First-principles data

According to r²SCAN, RhO(OH) (Pmn21) has a me* along c of 1.6 mₑ, an electron effective mass along the a axis of 1.8 mₑ and an effective electron mass in the b direction of 2.2 mₑ.

According to r²SCAN, Sr3CaSi8 (R32) has a closest Si–Si contact distance of 2.37 Å, a first-neighbor distance r(Ca–Si) of 3.20 Å and a first-neighbor distance r(Sr–Si) of 3.22 Å.

At the r²SCAN+U+rVV10 level, Cs3Ag2MnBr9 (P-3m1) shows an Ag 4d PDOS at EF (states/eV/Ag atom) of 0.52, a Mn 3d PDOS at EF (states/eV/Mn atom) of 0.12 and a Br 4p PDOS at EF (states/eV/Br atom) of 0.31.

At the r²SCAN+rVV10 level, tetragonal Rb2NbCl6 (#139) shows a conduction-band density-of-states effective mass of 3.0 mₑ, an effective density of states for electrons at T = 300 K of 1.3e+20 per cm³, a separation between the lowest conduction band and the next one of the same spin of 0.05 eV, a hole effective mass mp* of 49 mₑ, a valence-band density-of-states effective mass of 14 mₑ and a 300 K effective density of valence-band states NV of 1.3e+21 per cm³.